Compound, Symmetry, Method, Result
tetragonal NiMnTaO6, "P42nm, #102", r2SCAN+U, net magnetization 0.51 T; spin polarization at the Fermi level 78 %
monoclinic KNiFe(PO4)2, "P21/c, #14", r2SCAN+U, net magnetization 0.21 T
monoclinic GaCr3Se5, "C2/m, #12", r²SCAN, net magnetization 0.52 T
monoclinic Sr6As2PSe, "P21/c, #14", r2SCAN+rVV10, net magnetization 0.034 T; spin polarization at the Fermi level 89 %
trigonal RbCaNpCl6, "P-31c, #163", r2SCAN+rVV10, net magnetization 0.16 T
trigonal Am3N2, "P-3m1, #164", r2SCAN+rVV10, net magnetization 2.50 T; spin polarization at the Fermi level 85 %
orthorhombic WMnAs2, "Pmn21, #31", r²SCAN, net magnetization 0.56 T; spin polarization at the Fermi level -4 %
orthorhombic La2YNi, "Pnma, #62", r²SCAN, net magnetization 0.032 T; spin polarization at the Fermi level 4 %